HZO (space group Pc), defect pair of a N dopant on an O site and an Y dopant on a Zr site (N$_{\mathrm{O}}$–Y$_{\mathrm{Zr}}$), polar orthorhombic phase, Hf and Zr in alternate (001) planes, charge +1, spin 1/2, on the O site with 2 Hf and 1 Zr at a mean 2.11 Å, about C1 symmetry, nucleus: O with 2 Zr at 2.04 to 2.12 Å and 1 Hf at 2.20 Å, 2.61 Å from the atom with the most spin; DD-PBE0 on HSE06 geometries; isotropic ¹⁷O hyperfine coupling a -6.08 MHz; axial ¹⁷O hyperfine coupling b (A∥ = a + 2b) -4.87 MHz; quadrupole coupling eQVzz/h of ¹⁷O 1.41 MHz; net spin on the atom (in its Voronoi cell) 0.028 electrons
HfO2 (space group Pca21), Ti on Hf's site, charge +2, spin 1, about C1 symmetry, nucleus: O with 1 Ti at 1.91 Å and 2 Hf at 2.23 to 2.54 Å, 2.78 Å from the atom with the most spin; r2SCAN on HSE06 geometries (remark: a lower, rearranged state exists; the electron may be partly the host's own; in a test radical the isotropic part was over 25% off the all-electron value); isotropic ¹⁷O hyperfine coupling a -35.9 MHz; axial ¹⁷O hyperfine coupling b (A∥ = a + 2b) -36.1 MHz